{"formula": "AA-stacked bilayer MoSe₂ (parallel, AbA AbA)", "case": "strain: +4% biaxial, stacking order: bottom → top, anions: uppercase", "xc": "r2SCAN+rVV10", "remark": "not checked against measurements", "energy measured from that of the AbA BcB registry [meV per unit cell]": 83.96, "d_int (distance between the layers' facing atomic planes) [Å]": 3.868}
{"formula": "bilayer of H-WSTe (Te-W-S from the bottom) on MoSe2 with its upper layer shifted 5/12 of the cell's long diagonal from AbA AbA stacking", "case": "sites lettered from the bottom, anions in capitals, strained to a common lattice, AbA BcB is at 1/3", "xc": "r2SCAN+rVV10", "remark": "not checked against measurements", "energy measured from that of the AbA BcB registry [meV per unit cell]": 6.30, "d_int (distance between the layers' facing atomic planes) [Å]": 3.553, "potential step (top vacuum minus bottom vacuum) [mV]": -1349.7}